Simulation summary

formula & space group & case & functional & remark & E_surf [J/m²] \\
\hline
(100) monoclinic ordered Zr0.5Ti0.5Ge0.5Si1.5 surface & C2 & 6.5 Å film & DFT (PBE) & doubtful: it includes the strain energy of another functional's geometry & 1.6 \\